Simulation summary

Crystal; Space group; System; Functional; Remark; Surface formation energy [J m-2]
orthorhombic SrLa2Ga2O7; Ama2, #40; (001) slab; r2SCAN; may be polar; 1.30
CaRh3Si2; Imma; (001) surface; r2SCAN; -; 1.92
orthorhombic RhIrO4; Cmmm, #65; (130) slab; r2SCAN; -; 1.88
cubic RhPt6Ge; Fm-3m, #225; (110) slab; r2SCAN; -; 1.68
hexagonal GeSi3C4; P63mc, #186; (10-11) slab; r2SCAN+rVV10; may be polar; 3.41
tetragonal Au2InAlS4; I-42m, #121; (001) slab; r2SCAN+rVV10; perhaps lowered by a distortion; 0.28
monoclinic UB4O8; C2/c, #15; (110) slab; r2SCAN; -; 1.01
hexagonal KBaPdTaO6; P63mc, #186; (10-10) slab; r2SCAN+rVV10; -; 1.40